crystal; space group; system; functional; remark; result
amorphous 2:1:3 indium-gallium-zinc oxide; -; O atom (neighbours Ga at 1.87 Å (which has 5 O), Zn at 1.97 Å (4 O), In at 2.18 Å (6 O), In at 2.49 Å (6 O)), pristine structure from quench run 6; LAK ΔSCF on r2SCAN geometries; "not checked against measurements; a learned potential made the glass"; ΔBE(O 1s) relative to the O mean in the defect-free film -0.49 eV
HfZrO4; Pc; Sc on Hf's site next to Sr on Hf's site, polar orthorhombic phase, Hf and Zr in alternate (001) planes, charge -1, atom: O with 1 O at 1.49 Å, 1 Sc at 2.12 Å, 1 Zr at 2.16 Å and 1 Sr at 2.53 Å, 2.1 Å from the defect; HSE06 ΔSCF on r2SCAN geometries; such values missed their lab check; "oxygen 1s core-electron binding energy minus its value at the same site in the defect-free lattice 3.08 eV; O 1s BE shift referenced to the mean over O sites in the pristine host 2.84 eV"
Hf₀.₅Zr₀.₅O₂/SiO₂ bilayer on (001) silicon; -; "O atom (bonded to 2 Si at 1.60 to 1.62 Å with an angle of 131°; 5.0 Å from the defect's centre; 2.5 Å into the amorphous SiO2 from the SiO2/Hf0.5Zr0.5O2 interface nearest the channel's lower face) at an O vacancy (charge +2; 0.9 Å into the amorphous Hf0.5Zr0.5O2 from the SiO2/Hf0.5Zr0.5O2 interface nearest the channel's lower face) in a stack"; HSE06 ΔSCF; "atoms' shifts narrowly missed their lab check; one small model of the interface; includes a wider rearrangement of the stack; atoms move off their sites"; ΔBE of O 1s (reference: mean line inside the a-SiO₂ on top of the channel, defect absent) 0.04 eV
am-Al₂O₃ with a surface F concentration of 7.2 at./nm²; -; O atom (bonded to H and O, and to Al of the surface) of intact adsorbed H2O2, at a coverage of 0.90/nm²; r2SCAN ΔSCF on r2SCAN+rVV10 geometries; "not checked against measurements; one small patch, and a learned potential made the glass; the surface is metastable, as it has a lower form; a bond of the surface opens; less sure, as electrons probably drifted into a level that the hole pulls down"; "chemical shift ΔEb of the O 1s photoelectron line, referred to O attached to H and a second O in gas-phase H₂O₂ 1.47 eV; screening part of the O 1s BE shift vs. the O with H and O neighbors in gaseous H₂O₂ -1.32 eV"
hexagonal La₂O₃; P3̄m1, trigonal; Hf-N pair (Hf_{La}–N_{O}), charge 0, on the O site with 4 La at 2.37 to 2.45 Å, atom: O with 1 Hf at 2.02 Å and 3 La at 2.47 to 2.65 Å, 2.0 Å from the defect; PBEsol ΔSCF on r2SCAN geometries; such values missed their lab check; "oxygen 1s core-electron binding energy minus its value at the same site in the defect-free lattice 0.47 eV; O 1s BE shift referenced to the mean over O sites in the pristine host 0.60 eV"
amorphous 2:3:1 indium-gallium-zinc oxide; -; "O atom (neighbours Ga at 1.90 Å (which has 4 O), Zn at 2.03 Å (4 O), In at 2.08 Å (4 O), In at 2.41 Å (5 O); 2.58 Å from the defect) at an O vacancy (charge +2; the missing O was bonded to 4 In; nearest metals In at 2.0 Å, In at 2.3 Å, In at 2.3 Å, In at 2.4 Å and Ga at 3.8 Å)"; LAK ΔSCF on r2SCAN geometries; "not checked against measurements; a learned potential made the glass; includes a lasting rearrangement of the glass; without the cell's charged background, about 0.2 eV higher per unit of positive charge"; ΔBE(O 1s) relative to the O mean in the defect-free film 0.79 eV
Ga₂O₃ with an amorphous structure; -; "O atom (neighbours Ga at 1.75 Å (which has 4 O), Ga at 1.82 Å (3 O); 2.9 Å from the defect) at an O vacancy holding one H (charge -1; as H on metal; the missing O was bonded to 3 Ga; nearest metals Ga at 1.9 Å, Ga at 1.9 Å, Ga at 2.0 Å, Ga at 2.6 Å and Ga at 3.2 Å)"; r2SCAN ΔSCF; "not checked against measurements; a learned potential made the glass; metals trap two of the electrons; without the cell's charged background, about 0.2 eV higher per unit of positive charge"; ΔBE(O 1s) relative to the O mean in the defect-free film -0.86 eV
InGaZnO₄ with an amorphous structure; -; "O atom (neighbours Ga at 1.84 Å (which has 4 O), Zn at 1.91 Å (4 O), Zn at 1.91 Å (4 O); 3.47 Å from the defect) at an O vacancy with one H 4.1 Å away (charge -1; as H on metal; the missing O was bonded to 2 Ga and 1 Zn; the metals nearest to the vacant site are In at 2.0 Å, In at 2.1 Å, In at 2.4 Å, Ga at 2.8 Å and Ga at 3.5 Å)"; r2SCAN ΔSCF; "not checked against measurements; a learned potential made the glass; it may ionize in a larger cell; metals trap two of the electrons, and in HSE06 such forms are almost never as stable as charge +1; without the cell's charged background, about 0.2 eV higher per unit of positive charge"; ΔBE(O 1s) relative to the O mean in the defect-free film -0.46 eV
bixbyite In₂O₃; -; Ga-Zr pair (Ga_{In}–Zr_{In}), charge +1, on the In site with 6 O at 2.18 Å and the In site with 6 O at 2.13 to 2.23 Å, atom: O with 1 Zr at 2.08 Å, 1 Ga at 2.11 Å and 2 In at 2.29 Å, 2.1 Å from the defect; HSE06 ΔSCF on r2SCAN geometries; such values missed their lab check; ΔEB(O 1s) relative to the perfect crystal 0.40 eV
pristine In₀.₅Ga₀.₅As(110); -; O atom (bonded to H and C) of intact adsorbed acetic acid, at a coverage of 0.69/nm²; r2SCAN ΔSCF on r2SCAN+rVV10 geometries; "not checked against measurements; the alloy is an ordered stand-in; less sure, as electrons probably drifted into a level that the hole pulls down"; "BE(O 1s) − BE(O 1s of O bonded to H and C in gaseous AcOH) -1.37 eV; final-state (core-hole screening) contribution to ΔEB(O 1s), ref. O bonded to H and C in gaseous AcOH -2.45 eV"
4H-SiC/SiO₂ heterostructure formed on the polar faces; -; "O atom (bonded to 2 Si at 1.61 to 1.62 Å with an angle of 156°; 3.1 Å from the defect's centre; 2.0 Å into the amorphous SiO2 from the interface at the C face (000-1) of 4H-SiC) at a C dangling bond (backed by three Si) with P in place of the C (charge 0; 0.3 Å into the 4H-SiC from the interface at the C face (000-1) of 4H-SiC) in a stack"; r2SCAN ΔSCF on HSE06 geometries; "atoms' shifts narrowly missed their lab check; one small model of the interface"; ΔEB(O 1s) relative to the same atom in the defect-free system -0.19 eV
amorphous 1:1:2 indium-gallium-zinc oxide; -; "O atom (of a hydroxyl; neighbours Zn at 1.90 Å (which has 4 O), Zn at 2.06 Å (4 O), In at 2.32 Å (6 O); H at 1.008 Å; 1.01 Å from the defect) at interstitial H (charge +1; as a hydroxyl; nearest metals Zn at 2.4 Å, Zn at 2.6 Å, Zn at 2.8 Å, Ga at 2.9 Å and In at 3.0 Å)"; r2SCAN ΔSCF; "a learned potential made the glass; includes a lasting rearrangement of the glass; without the cell's charged background, about 0.2 eV higher per unit of positive charge"; ΔBE(O 1s) relative to the O mean in the defect-free film 1.50 eV
amorphous ZrO2 on amorphous Al2O3; -; "O atom (bonded to 1 Al at 1.82 Å and 2 Zr at 2.08 to 2.13 Å; 2.5 Å from the defect's centre; at the interface) at an O vacancy (charge 0; 1.8 Å into the amorphous ZrO2 from the interface) in a stack"; HSE06 ΔSCF; "atoms' shifts narrowly missed their lab check; one small model of the interface"; ΔEB(O 1s) relative to the same atom in the defect-free system 0.06 eV
amorphous 1:3:6 indium-gallium-zinc oxide; -; O atom (neighbours Ga at 1.81 Å (which has 4 O), Zn at 1.92 Å (4 O), Zn at 1.97 Å (4 O)), pristine structure from quench run 8; r2SCAN ΔSCF; "not checked against measurements; a learned potential made the glass"; ΔBE(O 1s) relative to the O mean in the defect-free film -0.14 eV
amorphous In-Ga-O with In:Ga = 2:1; -; "O atom (neighbours Ga at 1.84 Å (which has 4 O), In at 2.19 Å (5 O), In at 2.44 Å (5 O), In at 2.44 Å (6 O); 2.33 Å from the defect) at an O vacancy (charge 0; the missing O was bonded to 2 In and 2 Ga; nearest metals Ga at 1.6 Å, In at 2.1 Å, Ga at 2.2 Å, In at 2.4 Å and Ga at 3.4 Å)"; r2SCAN ΔSCF; "not checked against measurements; a learned potential made the glass; the structure isn't a minimum in HSE06"; ΔBE(O 1s) relative to the O mean in the defect-free film -0.04 eV
amorphous SiO2 on β-Ga2O3(-201); -; "O atom (bonded to 3 Si at 1.77 to 1.79 Å; 4.8 Å from the defect's centre; 4.2 Å into the amorphous SiO2 from the interface) at an O vacancy (charge +2; 1.3 Å into the amorphous SiO2 from the interface) in a stack"; PBEsol ΔSCF on HSE06 geometries; "atoms' shifts narrowly missed their lab check; one small model of the interface; includes a wider rearrangement of the stack; atoms move off their sites"; "ΔEB(O 1s) relative to the same atom in the defect-free system 2.39 eV; initial-state part of the defect-induced O 1s BE shift (same atom, with vs. without the defect) 2.66 eV; final-state component of the O 1s CLS vs. the same atom in the defect-free cell -0.27 eV"
amorphous 3:1:1 indium-gallium-zinc oxide; -; "O atom (neighbours In at 2.03 Å (which has 5 O), In at 2.04 Å (5 O), In at 2.16 Å (6 O); 3.88 Å from the defect) at an O vacancy (charge 0; the missing O was bonded to 1 In and 2 Ga; nearest metals In at 1.4 Å, Ga at 1.8 Å, Ga at 2.3 Å, In at 3.5 Å and In at 3.5 Å)"; HSE06 ΔSCF on r2SCAN geometries; "not checked against measurements; a learned potential made the glass; it may ionize in a larger cell"; ΔBE(O 1s) relative to the O mean in the defect-free film -0.63 eV
amorphous In₃GaZn₂O₈ with an amorphous Al₂O₃ overlayer; -; "O atom (bonded to 1 H at 0.99 Å and 2 Al at 1.79 to 1.86 Å; bonded to the added H; 0.4 Å into the amorphous In3GaZn2O8 from the interface) at C on O's site with added H (charge +7; 0.6 Å into the amorphous In3GaZn2O8 from the interface) in a stack"; PBEsol ΔSCF on HSE06 geometries; "atoms' shifts narrowly missed their lab check; one small model of the interface; includes a wider rearrangement of the stack; an unsure alignment; atoms move off their sites"; "ΔEB(O 1s) relative to the same atom in the defect-free system 2.04 eV; initial-state part of the defect-induced O 1s BE shift (same atom, with vs. without the defect) 1.06 eV; final-state component of the O 1s CLS vs. the same atom in the defect-free cell 0.98 eV"
amorphous In-Zn-O with In:Zn = 1:2; -; "O atom (of a hydroxyl; neighbours Zn at 1.96 Å (which has 4 O), Zn at 2.18 Å (5 O), In at 2.28 Å (6 O); H at 1.000 Å; 1.0 Å from the defect) at interstitial H (charge -1; as a hydroxyl; nearest metals Zn at 2.5 Å, Zn at 2.7 Å, In at 2.8 Å, Zn at 2.8 Å and In at 3.1 Å)"; r2SCAN ΔSCF; "a learned potential made the glass; it may ionize in a larger cell; metals trap two of the electrons, and in HSE06 such forms are almost never as stable as charge +1; includes a lasting rearrangement of the glass; without the cell's charged background, about 0.2 eV higher per unit of positive charge"; ΔBE(O 1s) relative to the O mean in the defect-free film 1.23 eV
amorphous Al2O3 on bixbyite In2O3(001); -; "O atom (bonded to 3 Al at 1.73 to 1.94 Å; 2.1 Å from the defect's centre; 2.4 Å into the amorphous Al2O3 from the interface) at an O vacancy (charge +2; 1.9 Å into the amorphous Al2O3 from the interface) in a stack"; r2SCAN ΔSCF on HSE06 geometries; "atoms' shifts narrowly missed their lab check; one small model of the interface; includes a wider rearrangement of the stack"; ΔEB(O 1s) relative to the same atom in the defect-free system 0.56 eV
amorphous 5:1:6 indium-gallium-zinc oxide; -; "O atom (neighbours Zn at 1.88 Å (which has 4 O), Zn at 1.95 Å (4 O), In at 2.14 Å (4 O); 2.34 Å from the defect) at an O vacancy with one H 2.6 Å away (charge -1; as H on metal; the missing O was bonded to 2 In and 2 Zn; the metals nearest to the vacant site are In at 1.6 Å, In at 1.9 Å, Zn at 2.6 Å, Zn at 2.7 Å and Zn at 2.9 Å)"; HSE06 ΔSCF on r2SCAN geometries; "not checked against measurements; a learned potential made the glass; it may ionize in a larger cell; metals trap two of the electrons, and in HSE06 such forms are almost never as stable as charge +1; without the cell's charged background, about 0.2 eV higher per unit of positive charge"; ΔBE(O 1s) relative to the O mean in the defect-free film -0.79 eV
amorphous In-Ga-O with In:Ga = 1:2; -; O atom (neighbours Ga at 1.84 Å (which has 4 O), Ga at 1.87 Å (5 O), Ga at 1.89 Å (6 O)), pristine structure from quench run 6; HSE06 ΔSCF on r2SCAN geometries; "not checked against measurements; a learned potential made the glass"; ΔBE(O 1s) relative to the O mean in the defect-free film -0.48 eV
hydroxylated w-ZnO(0001) with a bridging OH coverage of 5.6 nm⁻²; -; "O atom (in HOZn; bonded to H and Zn, and to Zn of the surface) of the adsorbed product of the step O-ZnEt* + OH → O-Zn(OH)* + Et (earlier: ZnEt2 binds at O-H and loses Et as C2H6), at a coverage of 0.92/nm²"; PBEsol ΔSCF on r2SCAN+rVV10 geometries; "not checked against measurements; the slab has an unscreened polarization field; the product may have lower forms"; shift in O 1s core ionisation energy relative to oxygen attached to 2 H in H₂O gas -5.09 eV
HfO₂/SiO₂ bilayer on (001) silicon; -; "added O atom (bonded to 2 Si at 1.58 to 1.63 Å with an angle of 151°; 3.1 Å into the amorphous SiO2 from the SiO2/HfO2 interface nearest the channel's upper face) at interstitial O (charge -2; 3.1 Å into the amorphous SiO2 from the SiO2/HfO2 interface nearest the channel's upper face) in a stack"; PBEsol ΔSCF on HSE06 geometries; "atoms' shifts narrowly missed their lab check; one small model of the interface; includes a wider rearrangement of the stack; atoms move off their sites"; "ΔBE of O 1s (reference: mean line inside the a-SiO₂ on top of the channel, defect absent) -0.36 eV; initial-state term of the O 1s binding-energy shift relative to the average line in the amorphous SiO₂ on the channel's top face without the defect -0.56 eV; ΔEFS(O 1s) relative to the mean line in defect-free amorphous SiO₂ on the channel's upper face 0.20 eV"